DFT results

| Compound | System | Method | Remark | Result |
|---|---|---|---|---|
| chlorine-passivated Si(100)-2×1 surface with a single Cl on every dimer atom | N atom (in C6H18AlN3; bonded to 2 C and Al; one of 2 alike) of reacted Al(NMe2)3 (turned into C6H18AlClN3 (with Cl from the slab, on Si)), coverage 0.85 × 10¹⁴ cm⁻² | HSE06 ΔSCF on r²SCAN+rVV10 geometries | its lab check passed, but had no case like this; other products may be lower | EB(N 1s) (adsorbate-free surface E_vac = 0, calibrated to one experimental line) 402.23 eV |
| m-zirconia | Cl_O, O site in a shell of 3 Zr, mean radius 2.09 Å, charge states +2 and +1 with net moments of 1 μB and 0 μB respectively | HISS | one charge is never the lowest (negative U); the host itself traps this carrier about as well; this method missed its lab check | (2+/+) thermodynamic transition level above the valence band edge 0.89 eV; (2+/+) thermodynamic transition level below the conduction band edge 5.25 eV |